DFT results

crystal  system  functional  remark  result
bare Cu(111)  reaction MoCl3* → MoCl2* + Cl* (further dissociation; following MoCl5 → MoCl4* + Cl* and then MoCl4* → MoCl3* + Cl*; the grafted Mo is bonded to four Cu of the surface), 0.88 nm² cell  r2SCAN+rVV10  -  R(Mo-Cl) in the transition-state geometry, bond broken 3.39 Å; lower bound on the imaginary mode frequency at the first-order saddle point 17 cm-1
chlorinated monoclinic HfO2(-111) surface with 2.3 terminal and 6.9 bridging Cl atoms per nm²  reaction Cl* + MoOCl4 → MoOCl5* (bound by one of its O in the place of that Cl), cell footprint 1.31 nm²  r2SCAN+rVV10  includes the strain of a crowded layer  Mo–Cl separation at the saddle point for the bond that forms 2.62 Å; O–Hf separation at the saddle point for the bond that forms 2.75 Å; Cl–Hf separation at the saddle point for the bond that breaks 2.71 Å; minimum possible magnitude of the transition state's imaginary frequency 60 cm-1; ΔZPE‡ relative to the separated reactants 0.02 eV
bare cubic TaN(100), distorted  reaction MoO2Cl2 → MoO2Cl* + Cl*, cell footprint 1.54 nm²  r2SCAN+rVV10  a structure isn't fully relaxed; the ideal slab's distortion is peculiar to this cell; the saddle may be that of another motion  Mo–Cl separation at the saddle point for the bond that breaks 3.96 Å; minimum possible magnitude of the transition state's imaginary frequency 66 cm-1; ΔZPE‡ relative to the separated reactants 0.04 eV
(110) surface of molybdenum carrying 5.4 Cl per nm² on the terrace  etch step *MoO2 + *Cl → MoO2Cl(g) (the Mo is an adatom, and takes Cl from the terrace), simulation cell with a 1.12 nm² cross-section parallel to the surface  r2SCAN+rVV10  -  interatomic Mo-Cl distance in the activated complex (bond made by the reaction) 2.72 Å; Mo–Cl separation at the saddle point (shortest of 3 bonds broken in the reaction) 2.54 Å; Mo–Cl separation at the saddle point (longest of 3 bonds broken in the reaction) 3.92 Å; lower bound for the TS imaginary mode (magnitude) 72 cm-1